Calculated properties

According to mTASK, Sn₂CaS₃ (space group I4/mmm) (remark: doubtful: the k-mesh, or the interpolation on it, may be too coarse) has a strong optical absorption onset E_onset at 10 μm⁻¹ of 1.352 eV.

According to rVV10, CdI2-type SnSe₂ has a strong optical absorption onset E_onset at 10 μm⁻¹ of 1.073 eV, an optical reflectance for 589 nm light of 40.23 %, a real refractive index (589 nm) of 3.307, an imaginary refractive index (589 nm) of 1.892, a real refractive index (193 nm) of 0.880 and an imaginary refractive index (193 nm) of 2.081. As measured, SnSe2 (P-3m1) has a refractive index of 3.26 (at 589 nm, middle principal value).